{"formula": "Ta₄OSe₇", "sg": "P3m1", "xc": "PBE+D3(BJ)", "heat of formation [eV per atom]": -0.94}
{"formula": "HgCdSeTe", "sg": "R3m", "xc": "LDA", "heat of formation [eV per atom]": -0.31}
{"formula": "PbSiC₂", "sg": "R3m", "xc": "PET-OMat-S (machine-learned potential)", "heat of formation [eV per atom]": 0.84}
{"formula": "TiLuSc2O6", "sg": "R32", "xc": "SCAN", "remark": "doubtful: it includes the strain energy of another functional's geometry", "heat of formation [eV per atom]": -3.49}
{"formula": "Rh₃AgB₄", "sg": "Pmm2", "xc": "PET-OMAD-S (machine-learned potential)", "remark": "doubtful: it relaxed to a cell whose proportions differ from the given one's by over 8%", "heat of formation [eV per atom]": -0.09}
{"formula": "Al₄As₃P", "sg": "P4̄3m", "xc": "PET-OMAD-S (machine-learned potential)", "heat of formation [eV per atom]": -0.46}
{"formula": "NiCu", "sg": "P6̄m2", "xc": "PBEsol", "heat of formation [eV per atom]": 0.02}
{"formula": "CsInNb₂O₇", "sg": "P4/mmm", "xc": "MACE-MPA-0 (machine-learned potential)", "heat of formation [eV per atom]": -2.24}
{"formula": "BiRuO₃", "sg": "R3m", "xc": "PBEsol", "heat of formation [eV per atom]": -0.93}
{"formula": "Zr2GeSiO8", "sg": "I-4", "xc": "PBE", "heat of formation [eV per atom]": -2.77}
{"formula": "In₂GaP₂Sb", "sg": "Imm2", "xc": "LDA", "heat of formation [eV per atom]": -0.21}
{"formula": "Sn₄Ge₉Si₃", "sg": "P3m1", "xc": "PBEsol", "heat of formation [eV per atom]": 0.09}
{"formula": "WMoTe₄", "sg": "P6̄m2", "xc": "MACE-MPA-0 (machine-learned potential)", "remark": "doubtful: it includes the strain energy of another functional's geometry", "heat of formation [eV per atom]": -0.20}
{"formula": "Ga₂AlAsSb₂", "sg": "P3m1", "xc": "PET-MAD-S 1.6 (machine-learned potential)", "heat of formation [eV per atom]": -0.29}
{"formula": "Li₂Si₂O₅", "sg": "Ccc2", "xc": "PBE", "heat of formation [eV per atom]": -2.61, "lab value": "formation enthalpy -602.5 kcal/mol (298 K, crystalline, from the elements)"}
{"formula": "BaPbZr2O6", "sg": "Pmm2", "xc": "PBEsol", "remark": "doubtful: it includes the strain energy of another functional's geometry", "heat of formation [eV per atom]": -2.96}